Computed values

## Al1 N2 Y1 (space group P3m1)
PBEsol results
CBM effective mass: 0.25 mₑ

## Bi1 O6 Pb2 Ta1 (space group Pmm2), at 6 GPa
rev-vdW-DF2 results
CBM effective mass: 0.45 mₑ

## ramsdellite MnO2 (space group Pnma), +3% biaxial strain in the (001) plane, other dimensions held
PBE results
remark: doubtful
CBM effective mass: 2.22 mₑ

## titanium(IV) oxide (space group P3_121), +0.5% uniaxial strain along [11-20]
GFN1-xTB (tight binding) results
CBM effective mass: 2.00 mₑ
experimental value: unstrained TiO2 (anatase, I41/amd): electron mass 1 m_e (approximate)

## Cd1 F1 P1 Pb1 (space group P4/nmm)
r²SCAN+rVV10+SOC results
remark: doubtful
CBM effective mass: 0.30 mₑ

## Ba1 Ca1 Cu4 O4 (space group I-4m2)
revPBE results
CBM effective mass: 0.38 mₑ

## Sn2SSe (space group Amm2), -0.5% biaxial strain in the (001) plane
rev-vdW-DF2 results
remark: doubtful: the gap is so narrow that the bands may be inverted
CBM effective mass: 0.19 mₑ

## ordered Al0.25Ga0.75P (space group P-43m), -1.2% biaxial strain in the (001) plane
r2SCAN results
CBM effective mass: 0.32 mₑ